| formula | case | functional | remark | ⁷¹Ga NMR quadrupolar coupling parameter C_Q [MHz] | asymmetry η_Q of the quadrupole coupling tensor |
|---|---|---|---|---|---|
| InGaZnO₄ quenched into the amorphous state at 270 K ps⁻¹ | Ga atom (bonded to 4 O; 3.71 Å from the defect) at interstitial H (charge -1; as a hydroxyl; nearest metals Zn at 2.4 Å, Ga at 2.4 Å, Ga at 2.5 Å, In at 2.7 Å and Zn at 2.7 Å) | r2SCAN | such values missed their lab check; a learned potential made the glass; the structure isn't a minimum in HSE06; it may ionize in a larger cell; metals trap two of the electrons, and in HSE06 such forms are almost never as stable as charge +1 | -13.9 | 0.70 |